Crystal	Space group	Case	Theory	Remark	Result
AlAuBa2O4	P4/mmm	-	GGA-PBEsol	-	extinction coefficient at 193 nm 0.838
Al5AsSb4	R3m	at 1.5 gigapascals	HSE06 hybrid DFT	-	calculated smallest direct gap 1.169 eV
WMoO4	Cmmm	-0.75% uniaxial strain along [001]	HSE06 hybrid DFT	-	density of states within about 0.2 eV of the Fermi level 0.234 states/eV per atom
VNiIrPt	Pmmm	-	r2SCAN meta-GGA	-	volume 13.2 Å³ per atom
BeZn4Se5	I-4m2	-	r2SCAN meta-GGA	without LO-TO splitting	highest zone-center phonon 505 cm⁻¹
ZnCd3S3Se	R3m	-	r2SCAN meta-GGA	-	volume 24.6 Å³ per atom
methane	I-43m	-	HSE06+D3	doubtful: two programs disagree under rev-vdW-DF2	volume 9.4 Å³ per atom
Sr2AuO2Br	R-3m	-	SevenNet-l3i5 (machine-learned potential)	-	lowest optical phonon at the zone centre (negative if imaginary) 45.64 cm⁻¹
TlK2AsCl6	R3	-	MACE-MPA-0 (machine-learned potential)	-	volume 33.2 Å³ per atom
Hg4MgSe2Te3	R3m	in the CdHg4Se2Te3 lattice	r2SCAN meta-GGA	without LO-TO splitting	highest zone-center phonon 256 cm⁻¹
Zn2Sn	Fm-3m	-	GGA-PBEsol	-	volume 20.9 Å³ per atom
lutetium titanate	C2/m	-3% strain applied along the [001] axis	PET-OMat-S (machine-learned potential)	without LO-TO splitting	highest zone-center phonon 847 cm⁻¹